1. antiferrodistortive STO, Al substitutional on Ti, charge 0, spin 1/2, about C1 symmetry, nucleus: Sr with 12 O at 2.65 to 2.86 Å, 2.79 Å from the atom with the most spin, mean of 2 alike: PBEsol on HSE06 geometries (remark: this charge is never the stable one; some of the distortion may be the host's own) quadrupole coupling eQVzz/h of ⁸⁷Sr 3.91 MHz, net spin on the atom (in its Voronoi cell) -0.001 electrons